{"formula": "Ge(111), with one H on each top Ge atom", "case": "etch step (*Ge)SiF3 + H2O(g) → *GeH + SiF3(OH)(g) (H2O breaking the last Si-Ge back bond), 1.25 nm² cell", "xc": "transition-state theory on r2SCAN+rVV10", "remark": "this method missed its lab check on barriers", "log10 of the forward rate per vacant site (s⁻¹) from the gas at a reactant partial pressure of 1 Torr and 25 °C": -15.2, "log10 of the forward rate per vacant site (s⁻¹) from the gas at a reactant partial pressure of 1 Torr and 250 °C": -7.7, "log10 of the forward rate per vacant site (s⁻¹) from the gas at a reactant partial pressure of 1 Torr and 600 °C": -3.5, "log10(k/s⁻¹) for barrier crossing from the adsorbed state at 25 °C": -9.0, "log10(k/s⁻¹) for barrier crossing from the adsorbed state at 250 °C": -0.2}
{"formula": "α-cristobalite SiO2(101) with a single-silanol density of 4.9 nm⁻²", "case": "reaction O-Zr(NEtMe)3* + H2 → O-ZrH(NEtMe)2* + HNEtMe (co-reactant's ligand exchange; following O-H* + Zr(NEtMe)4 → O-Zr(NEtMe)3* + HNEtMe; the grafted Zr is bonded to one O and one OH of the surface), slab area 1.63 nm² per cell", "xc": "transition-state theory on RPBE//r2SCAN+rVV10", "remark": "r2SCAN+rVV10 missed its lab check on barriers; a barrierless path may exist", "log10 of the gas-surface reaction rate per available site (s⁻¹) at a reactant partial pressure of 1 Torr and 100 °C": -10.9, "log10 of the gas-surface reaction rate per available site (s⁻¹) at a reactant partial pressure of 1 Torr and 200 °C": -7.8, "log10 of the gas-surface reaction rate per available site (s⁻¹) at a reactant partial pressure of 1 Torr and 300 °C": -5.7, "log10 of the gas-surface reaction rate per available site (s⁻¹) at a reactant partial pressure of 1 Torr and 400 °C": -4.3}
{"formula": "(2×1)-reconstructed Si0.5Ge0.5(100) surface with each dimer atom terminated by one fluorine atom", "case": "etch step (*Si)GeF3 + HF(g) → *SiH + GeF4(g) (HF breaking the last Ge-Si back bond; once the site has reacted with 2 F2), at the Ge that starts bonded to F at 1.70, F at 1.76, F at 1.76, F at 2.27 and Si at 2.37 Å, whose 2.37 Å bond breaks, 1.22 nm² cell", "xc": "transition-state theory on rev-vdW-DF2//r2SCAN+rVV10", "remark": "r2SCAN+rVV10 missed its lab check on barriers; one random arrangement of the alloy", "log10 of the forward rate per vacant site (s⁻¹) from the gas at a reactant partial pressure of 1 Torr and 25 °C": -23.4, "log10 of the forward rate per vacant site (s⁻¹) from the gas at a reactant partial pressure of 1 Torr and 250 °C": -12.3, "log10 of the forward rate per vacant site (s⁻¹) from the gas at a reactant partial pressure of 1 Torr and 600 °C": -6.3, "log10(k/s⁻¹) for barrier crossing from the adsorbed state at 25 °C": -17.6, "log10(k/s⁻¹) for barrier crossing from the adsorbed state at 250 °C": -4.8}
{"formula": "Si(110), with one H on each top Si atom", "case": "etch step (*Si)(*SiH)2Si(CH3) + HCl(g) → (*Si)(*SiH)SiCl(CH3) + *SiH2 (HCl breaking the Si-Si chain bond), 1.25 nm² cell", "xc": "transition-state theory on RPBE//r2SCAN+rVV10", "remark": "r2SCAN+rVV10 missed its lab check on barriers", "log10 of the forward rate per vacant site (s⁻¹) from the gas at a reactant partial pressure of 1 Torr and 25 °C": -32.7, "log10 of the forward rate per vacant site (s⁻¹) from the gas at a reactant partial pressure of 1 Torr and 250 °C": -17.5, "log10 of the forward rate per vacant site (s⁻¹) from the gas at a reactant partial pressure of 1 Torr and 600 °C": -9.3}
{"formula": "β-Si3N4(10-10) surface with 4.5 NH2 groups and 4.5 NH groups per nm²", "case": "etch step (*N)3Si(NH2) + HF(g) → (*N)2SiF(NH2) + *NH (HF breaking the Si-N back bond), supercell cross-section 1.32 nm²", "xc": "transition-state theory on HSE06-D3(BJ)//r2SCAN+rVV10", "remark": "r2SCAN+rVV10 missed its lab check on barriers; a higher saddle may lie on the way", "log10 of the forward rate per vacant site (s⁻¹) from the gas at a reactant partial pressure of 1 Torr and 250 °C": -7.3, "log10 of the forward rate per vacant site (s⁻¹) from the gas at a reactant partial pressure of 1 Torr and 600 °C": -3.3, "log10(k/s⁻¹) for barrier crossing from the adsorbed state at 25 °C": -18.2, "log10(k/s⁻¹) for barrier crossing from the adsorbed state at 250 °C": -4.9, "log10(k/s⁻¹) for barrier crossing from the adsorbed state at 600 °C": 2.2}
{"formula": "amorphous Si2N2O surface bearing 1.7 NH2 groups, 3.4 OH groups and 3.4 NH groups per square nanometer", "case": "etch step (*NH)(*O)SiF2 + HF(g) → (*O)SiF3···*NH2 (HF adding across the Si-N back bond, with a neighbouring group of the surface as the proton's relay; once the site has reacted with 1 HF), 1.18 nm² cell, at the silicon atom that initially has bonds of 1.58 and 1.60 Å to fluorine, 1.62 Å to oxygen and 1.68 Å to nitrogen", "xc": "transition-state theory on HSE06-D3(BJ)//r2SCAN+rVV10", "remark": "r2SCAN+rVV10 missed its lab check on barriers; a higher saddle may lie on the way; its edge-sharing tetrahedra may be unusually reactive; one patch of a glass that a learned potential made; one site of one small amorphous model; the surface is metastable, as it has a lower form", "log10 of the forward rate per vacant site (s⁻¹) from the gas at a reactant partial pressure of 1 Torr and 250 °C": -1.7, "log10 of the forward rate per vacant site (s⁻¹) from the gas at a reactant partial pressure of 1 Torr and 600 °C": -0.4, "log10(k/s⁻¹) for barrier crossing from the adsorbed state at 25 °C": -9.9, "log10(k/s⁻¹) for barrier crossing from the adsorbed state at 250 °C": -0.4, "log10(k/s⁻¹) for barrier crossing from the adsorbed state at 600 °C": 4.5}
{"formula": "AlN(0001) surface with spectator H adatoms away from the reaction site", "case": "reaction H2(g) + C2H5* → H* + C2H6(g) (exchange with a surface group; the molecule's H atom bonds to the surface group's C atom, and the rest of the molecule stays on the surface) at a surface Al atom, θ_H = 0.75 ML, neighbouring Al site occupied by H, cell area 1.00 nm²", "xc": "transition-state theory on r2SCAN+rVV10", "remark": "not checked against measurements; a higher saddle may lie on the way", "log10 of the rate in s⁻¹ per unoccupied site for gas-phase reactant at 1 Torr crossing the barrier at 1100 °C": 2.1, "log10 of the rate in s⁻¹ per unoccupied site for gas-phase reactant at 1 Torr crossing the barrier at 1350 °C": 2.5, "log10 of the rate in s⁻¹ per unoccupied site for gas-phase reactant at 1 Torr crossing the barrier at 1600 °C": 2.7}